tetragonal LiSr₂BiO (P4/mmm, tetragonal) by hybrid DFT (HSE06) -> calculated minimum vertical band gap 0.447 eV
rhombohedral Pb₃CdS₂Se₂ (R3m, rhombohedral) by BLYP -> calculated minimum vertical band gap 0.653 eV
AlPSiSe (P3m1), on the lattice of AlAsSiSe by RS-DDH -> calculated minimum vertical band gap 1.945 eV
cubic Ba₂LuPO₆ (Fm3̄m, cubic), on the lattice of Ba2LuSbO6 by hybrid DFT (HSE06) -> calculated minimum vertical band gap 4.405 eV
rhombohedral CaAuH₃ (R3m, rhombohedral) by DFT (r2SCAN) -> calculated minimum vertical band gap 2.343 eV
orthorhombic ordered Sc₀.₂₅Ga₀.₅Al₀.₂₅N (Pmm2, orthorhombic), +3% uniaxial strain along [100], other dimensions held by HSE12s -> calculated minimum vertical band gap 4.002 eV
triclinic HgSc₂SeTe₃ (P1, triclinic), on the lattice of HgAl2SeTe3 by B1WC -> calculated minimum vertical band gap 2.282 eV
tetragonal NaCa₂SbO (P4/mmm, tetragonal), on the lattice of NaCa2AsO by hybrid DFT (HSE06) -> calculated minimum vertical band gap 1.127 eV
tetragonal Cu₂GaAsSe₄ (I4̄2m, tetragonal) by hybrid DFT (HSE06) -> calculated minimum vertical band gap 1.125 eV
tetragonal RbScO₂ (P4/nmm, tetragonal), at 3 GPa by DFT (r2SCAN) -> calculated minimum vertical band gap 4.136 eV
tetragonal ordered Zr₀.₅Ti₀.₅PtSi (P4̄m2, tetragonal), -1.5% biaxial strain in the (001) plane by LAK -> calculated minimum vertical band gap 1.353 eV
C (Fd-3m), +2.4% uniaxial strain along [111], other dimensions held by DFT (r2SCAN) -> calculated minimum vertical band gap 5.300 eV; vs experimental value: unstrained C (diamond, Fd-3m): smallest direct gap 7.3 eV
rhombohedral Be₄ZnSe₅ (R3m, rhombohedral) by DFT (r2SCAN) -> calculated minimum vertical band gap 3.527 eV
GaAl3As2PSb (Pm), -1% biaxial strain in the (001) plane by optB86b-vdW -> calculated minimum vertical band gap 0.173 eV
trigonal Pb₂SrS₃ (P3̄m1, trigonal), on the lattice of Ba2SrS3 by TASK -> calculated minimum vertical band gap 2.576 eV
Fr2PdH6 (Fm-3m), at 1 GPa by optB86b-vdW -> calculated minimum vertical band gap 3.169 eV